First-principles data

NbO (niobium(II) oxide) (space group Pm-3m), geometry optimized at the r²SCAN level | LAK | ballistic conductance per area (across the (001) plane): 0.656 ×10¹⁵ S/m² | ballistic conductance per area (across the (110) plane): 0.639 ×10¹⁵ S/m² | ballistic conductance per area (across the (111) plane): 0.620 ×10¹⁵ S/m²
B19 MoIr, structure optimized with r2SCAN, axes chosen so that c > a > b | r²SCAN + SOC | ballistic conductance per area (across the (111) plane): 1.07 ×10¹⁵ S/m²